Computed values

gas-phase reaction ScBr<sub>3</sub> + N<sub>2</sub>H<sub>4</sub> → Sc(NH<sub>2</sub>NH)Br<sub>2</sub> + HBr; collision-limit rate theory on CCSD(T)//ωB97X-D3(BJ) (remark: the same calculation in ωB97M-V missed its lab check on rates; no saddle was found, and the real rate may be far lower; the pair may be trapped as a complex; a second search found a slower path, over a saddle); upper bound on log10 k<sub>HPL</sub> at 100 °C (k in cm³/molecule/s): -11.8; upper bound on log10 k<sub>HPL</sub> at 200 °C (k in cm³/molecule/s): -11.3; upper bound on log10 k<sub>HPL</sub> at 300 °C (k in cm³/molecule/s): -11.0; upper bound on log10 k<sub>HPL</sub> at 400 °C (k in cm³/molecule/s): -10.7
the gas-phase ligand exchange InCp + AlCl3 → InCl + AlCpCl2; collision-limit rate theory on PBE0-D3(BJ)//ωB97X-D3(BJ) (remark: not checked against measurements; no saddle was found, and the real rate may be far lower; one step's saddle wasn't found in DFT); upper bound on log10 k<sub>HPL</sub> at 100 °C (k in cm³/molecule/s): -11.3; upper bound on log10 k<sub>HPL</sub> at 200 °C (k in cm³/molecule/s): -10.8; upper bound on log10 k<sub>HPL</sub> at 300 °C (k in cm³/molecule/s): -10.5; upper bound on log10 k<sub>HPL</sub> at 400 °C (k in cm³/molecule/s): -10.3
homogeneous gas reaction in which ZrF<sub>4</sub> and AlH<sub>3</sub> swap ligands to yield ZrHF<sub>3</sub> and AlH<sub>2</sub>F; collision-limit rate theory on ωB97M-V//ωB97X-D3(BJ) (remark: not checked against measurements; no saddle was found, and the real rate may be far lower; the pair may be trapped as a complex); upper bound on log10 k<sub>HPL</sub> at 100 °C (k in cm³/molecule/s): -12.4; upper bound on log10 k<sub>HPL</sub> at 200 °C (k in cm³/molecule/s): -11.4; upper bound on log10 k<sub>HPL</sub> at 300 °C (k in cm³/molecule/s): -10.8; upper bound on log10 k<sub>HPL</sub> at 400 °C (k in cm³/molecule/s): -10.4
gas-phase ligand exchange ScCp3 + AlH3 → ScHCp2 + AlH2Cp; collision-limit rate theory on PW6B95-D3(BJ)//ωB97X-D3(BJ) (remark: not checked against measurements; no saddle was found, and the real rate may be far lower; the pair may be trapped as a complex); upper bound on log10 k<sub>HPL</sub> at 100 °C (k in cm³/molecule/s): -11.2; upper bound on log10 k<sub>HPL</sub> at 200 °C (k in cm³/molecule/s): -10.2; upper bound on log10 k<sub>HPL</sub> at 300 °C (k in cm³/molecule/s): -9.7; upper bound on log10 k<sub>HPL</sub> at 400 °C (k in cm³/molecule/s): -9.5
gas-phase oxidative addition CoCp(CO) + HCl → CoHCpCl(CO); collision-limit rate theory on CCSD(T)//ωB97X-D3(BJ) (remark: the same calculation in ωB97M-V missed its lab check on rates; no saddle was found, and the real rate may be far lower; a large T1 diagnostic; a species has a lower, rearranged form; one step's saddle wasn't found in DFT; needs a change of spin, so may be far slower; may be far slower at low pressure); upper limit on log10 of the high-pressure limiting rate coefficient in cm³ molecule⁻¹ s⁻¹ for the singlet channel at 100 °C: -9.4; upper limit on log10 of the high-pressure limiting rate coefficient in cm³ molecule⁻¹ s⁻¹ for the singlet channel at 200 °C: -9.3; upper limit on log10 of the high-pressure limiting rate coefficient in cm³ molecule⁻¹ s⁻¹ for the singlet channel at 300 °C: -9.3; upper limit on log10 of the high-pressure limiting rate coefficient in cm³ molecule⁻¹ s⁻¹ for the singlet channel at 400 °C: -9.3
RuF5 + Al(CH3)3 → Ru(CH3)F4 + Al(CH3)2F (gas-phase ligand exchange); collision theory for hard spheres 5 Å across (remark: not checked against measurements; no saddle was found, and the real rate may be far lower); upper bound on log10 k<sub>HPL</sub> at 100 °C (k in cm³/molecule/s): -9.5; upper bound on log10 k<sub>HPL</sub> at 200 °C (k in cm³/molecule/s): -9.5; upper bound on log10 k<sub>HPL</sub> at 300 °C (k in cm³/molecule/s): -9.4; upper bound on log10 k<sub>HPL</sub> at 400 °C (k in cm³/molecule/s): -9.4
MoCl<sub>4</sub> + SiH<sub>3</sub>Cl abstraction channel of the gas-phase MoCl<sub>5</sub> + SiH<sub>3</sub> reaction; collision theory for hard spheres 5 Å across (remark: not checked against measurements; no saddle was found, and the real rate may be far lower); upper bound on log10 k<sub>HPL</sub> at 100 °C (k in cm³/molecule/s): -9.4; upper bound on log10 k<sub>HPL</sub> at 200 °C (k in cm³/molecule/s): -9.3; upper bound on log10 k<sub>HPL</sub> at 300 °C (k in cm³/molecule/s): -9.3; upper bound on log10 k<sub>HPL</sub> at 400 °C (k in cm³/molecule/s): -9.3
gas-phase ligand exchange Ti(N(CH3)2)4 + AlH(CH3)2 → TiH(N(CH3)2)3 + Al(N(CH3)2)(CH3)2; collision-limit rate theory on ωB97M-V//ωB97X-D3(BJ) (remark: not checked against measurements; no saddle was found, and the real rate may be far lower); upper bound on log10 k<sub>HPL</sub> at 100 °C (k in cm³/molecule/s): -9.7; upper bound on log10 k<sub>HPL</sub> at 200 °C (k in cm³/molecule/s): -9.7; upper bound on log10 k<sub>HPL</sub> at 300 °C (k in cm³/molecule/s): -9.6; upper bound on log10 k<sub>HPL</sub> at 400 °C (k in cm³/molecule/s): -9.6